According to MACE-MPA-0 (machine-learned potential), Ir3V in Pm-3m has a softest optical mode frequency at q = 0 (negative if unstable) of 112.1 cm-1. According to rMS-RPBEl, InVO2 in R-3m has a calculated VBM–CBM gap of 0.00 eV. According to MS0, Mo4W3Ta in Pmmm (remark: doubtful) has an average DOS within approximately ±0.2 eV of the Fermi level of 0.495 states/eV per atom. According to r2SCAN, MgLa2ZrO6 in R3 (remark: doubtful) has a softest optical mode frequency at q = 0 (negative if unstable) of -41.74 cm-1, a mean electronic dielectric constant ε∞ of 4.443, an orientationally averaged refractive index in the long-wavelength limit of 2.108 and a linear birefringence (e-ray index minus o-ray index) of -0.105. At the rVV10 level, La4AsPI4 in C2/m shows a softest optical mode frequency at q = 0 (negative if unstable) of 54.09 cm-1. At the LDA level, stannous chloride in C2/m (remark: without LO-TO splitting) shows a highest optical phonon frequency at Γ of 237 cm-1. At the rev-vdW-DF2 level, Si2C3 in C2/m shows a mean atomic volume of 10.0 Å³/atom. According to HSE06, PbHg2ZnS4 in I-42m (on the lattice of CdHg2ZnS4) (remark: without LO-TO splitting) has a highest optical phonon frequency at Γ of 334 cm-1. At the PBEsol+SOC level, CoIr4 in R-3m shows an average DOS within approximately ±0.2 eV of the Fermi level of 1.034 states/eV per atom, a maximum site-projected spin moment of 1.536 Bohr magnetons and a maximum absolute local orbital moment of 0.092 Bohr magnetons. At the MS-PBEl level, Pt2BaB2C in I4/mmm shows a mean atomic volume of 14.1 Å³/atom. At the PBEsol level, SnHfMg4O8 in F-43m shows a bulk modulus K of 151 GPa. According to PBEsol, Ga2AlAg3Se6 in C2 has an enthalpy of formation of -0.43 eV atom⁻¹.